crystal  space group  system  theory  remark  result  lab value
titanium dioxide(B)  C2/m, #12  (110) surface plane, 7.1-Å-thick slab  DFT-PBE  doubtful: it includes the strain energy of another functional's geometry  specific surface energy 0.5 J/m^2  TiO2 (rutile, P42/mnm): mean surface energy 2.2 J/m² (calorimetry)
(001) cubic NaBiSe₂ surface  Fd-3m, #227  9.1-Å-thick slab  DFT (LDA)  -  theoretical direct gap E_g,dir 1.517 eV  -
(10-10) trigonal AuCu₃Sn₄ surface  P-3m1, #164  10.8-Å-thick slab  DFT-PBEsol  -  DOS near E_F (about ±0.2 eV) 0.456 states/eV per atom  -
monoclinic ordered Zr₀.₂₅Ti₀.₇₅O₂  Pm, #6  neutral oxygen vacancy (VO) (site 2 of 8), 24-atom host supercell  DFT-PBE  -  theoretical largest energy gap near the Fermi level 2.558 eV; theoretical highest occupied to lowest unoccupied eigenvalue gap 0.231 eV  -
monoclinic Tl₂Ti₂AsPSe₁₀  Cm, #8  -  DFT-PBE  -  theoretical density 4.755 g/cc; mean NN distance 2.450 Å; a 19.23 Å; b lattice parameter 7.411 Å; unit cell dimension c 6.985 Å; ∠(a, c) of the conventional cell 100.8 °  -
CsAsF6  R-3  -  PBEsol+D3(BJ)  -  CBM effective mass 0.87 m0  -
orthorhombic BeBrCl  Ima2, #46  -  r2SCAN+D3(BJ)  doubtful: it includes the strain energy of another functional's geometry  mixing enthalpy with respect to Ibam BeCl₂ and Ibam BeBr₂ 2.297 meV atom⁻¹  -
(010) monoclinic ordered Sc₀.₅In₀.₅N surface  C2/m, #12  8.0-Å-thick slab  DFT (LDA)  -  electron work function 4.5 eV  -
orthorhombic ordered Sn₀.₅Si₀.₅O₂  C222₁, #20  substitutional aluminum on the tin site (AlSn), substituted fraction x = 1/4  DFT-PBEsol  -  substitutional energy -1.9 eV  -
SnGe3SSe3  Pm  neutral Ge vacancy (next to 1 S and 2 Se), 32-atom cell, from the pure elements  DFT (LDA)  doubtful: it includes the strain energy of another functional's geometry  E_f 1.7 eV  -
tetragonal Al₃PAs₂  I-4m2, #119  substitutional tin on the aluminum site (SnAl) (next to 4 As), substituted fraction x = 1/15  DFT-PBE  -  substitutional energy 1.9 eV  -
(10-11) trigonal Fe₂Ni surface  P-3m1, #164  5.9-Å-thick slab  DFT-PBE  -  net magnetic moment μ 2.1 μB/atom  -
(100) tetragonal Sr₂RuNbO₆ surface  I4/m, #87  11.1-Å-thick slab  DFT-PBEsol  -  specific surface energy 1.4 J/m^2  -
monoclinic YBi₂SbS₆  Cm, #8  two-dimensional (2D) nanosheet, 1L  vdW-DF-C09  -  formation enthalpy -0.9 eV per atom  -
tetragonal RuIrO₄  P-42₁m, #113  substitutional aluminum on the ruthenium site (AlRu), substituted fraction x = 1/4  DFT-r2SCAN  -  DOS near E_F (about ±0.4 eV) 0.447 states/eV per atom  -
(100) orthorhombic FeSbAs surface  Pmn2₁, #31  7.5-Å-thick slab  DFT (LDA)  doubtful  electron work function 4.7 eV  -